First-principles data

## GeS2 [I-42d]
phonons at Γ and the response to a field (r²SCAN) results
static permittivity, as AMSET was given it: 8.0
polar phonon's effective energy: 33 meV

## Ca2ZrO4 [P4122]
r²SCAN results
lattice thermal conductivity in its best direction at 300 K by the Boltzmann equation in r2SCAN: 9.91 W/(m K)

## Au2O3 [Fdd2], temperature: 300, mass of: O, mass: 197.0
Boltzmann equation in r²SCAN, with O's mass set to 197 results
mean lattice thermal conductivity at 300 K by the Boltzmann equation in r2SCAN, with one element's mass changed: 9.05 W/(m K)
lattice thermal conductivity in its best direction at 300 K by the Boltzmann equation in r2SCAN, with one element's mass changed: 10.89 W/(m K)
lattice thermal conductivity in its worst direction at 300 K by the Boltzmann equation in r2SCAN, with one element's mass changed: 6.00 W/(m K)
ratio of the best direction's lattice thermal conductivity to the worst's at 300 K by the Boltzmann equation in r2SCAN, with one element's mass changed: 1.82
mean lattice thermal conductivity with one isotope of each element at 300 K by the Boltzmann equation in r2SCAN, with one element's mass changed: 9.07 W/(m K)
mean width of the phonons, as a share of their frequency, at 300 K by the Boltzmann equation in r2SCAN, with one element's mass changed: 0.58 %

## orthorhombic ZrGa2 [No. 65]
r²SCAN results
shear modulus: 70 GPa
Young's modulus: 174 GPa

## hexagonal ZrNi3Ga2 [No. 194]
r²SCAN results
ratio of the second-greatest to the greatest of the three principal plasma energies: 1
share of sunlight that a flat surface absorbs: 45 %
transmittance of daylight through a film 200 nm thick: 0.00 %
plasmonic quality −ε1/ε2 at 555 nm: 0.00
reflectance at 555 nm: 48 %
contrast of the reflectance between polarisations at 555 nm: 6 points

## orthorhombic SrCuScTe3 [No. 63]
HSE results
formation energy: -1.32 eV/atom

## tetragonal ScCo2B2 [No. 139]
r²SCAN results
bulk modulus: 184 GPa

## Sc5ZrN4 [C2/m]
r²SCAN results
formation energy: -1.69 eV/atom

## cubic CuInAl4S8 [No. 216], temperature: 300
Boltzmann equation in the hybrid HSE06 results
mean lattice thermal conductivity in HSE06 at 300 K: 6.73 W/(m K)
lattice thermal conductivity in its worst direction at 300 K by the Boltzmann equation in HSE06: 6.73 W/(m K)
ratio of the best direction's lattice thermal conductivity to the worst's at 300 K by the Boltzmann equation in HSE06: 1.00
mean width of the phonons, as a share of their frequency, at 300 K by the Boltzmann equation in HSE06: 2.00 %
share of the lattice thermal conductivity that is tunnelling between modes at 300 K by the Boltzmann equation in HSE06: 6.13 %

## L11 NiCu [R-3m]
OFR2 results
remark: the magnetic order is undecided
net magnetic moment: 0.00 μB/atom

## hexagonal HgTi3N2 [No. 194]
r²SCAN results
width of the hyperbolic range of photon energy: 0.00 eV
chroma C*: 3
lightness L*: 79
redness a*: 2
yellowness b*: 2
least plasma energy over polarisations: 2.24 eV

## monoclinic Sr2Cu2NpS5 [No. 12]
Meep, on r²SCAN with the gap of HSE06 results
contrast of the mask's dense lines: 99.9 %
mask's difference in best focus between two pitches: 9.5 nm

## orthorhombic Sc5SbSe4 [No. 71]
Eliashberg theory (on r²SCAN's linear response, with PBEsol's spin-orbit correction) results
coherence length without defects in r2SCAN, with any correction for spin-orbit coupling: 81 nm
product of λ and the phonons' mean square energy in r2SCAN, with any correction for spin-orbit coupling: 178 meV²
logarithmic mean energy of the phonons that couple in r2SCAN, with any correction for spin-orbit coupling: 12.5 meV

## monoclinic K4Fe2O5 [No. 14]
HSE results
computed band gap: 4.27 eV

## tetragonal GaGe2Bi [No. 122]
r²SCAN+rVV10 results
density: 6.49 g/cm³
energy above competing phases: 108 meV/atom
cohesive energy: 3.32 eV/atom
states at Fermi level: 0.07 per eV per atom

## monoclinic Na5UO5 [No. 12]
r²SCAN results
volume: 14.2 Å³/atom